Simulation summary

| Compound | Symmetry | Method | Remark | Energy of formation [eV per atom] |
|---|---|---|---|---|
| AlSc3O6 | Cm, No. 8 | GGA-PBE | - | -3.30 |
| ordered InSe0.5S0.5 | R3m, No. 160 | SCAN | doubtful: it includes the strain energy of another functional's geometry | -0.65 |